Computed values

* Ba$_4$Zr$_2$HfTiO$_{12}$ (I4mm, no. 107): r²SCAN energy of mixing from Ba2ZrTiO6 and Ba2ZrHfO6 in the P4mm structure 8.324 meV/atom
* 1T-TiSe2 (P-3m1): GGA-PBE (remark: doubtful: it includes the strain energy of another functional's geometry) formation energy -1.10 eV per atom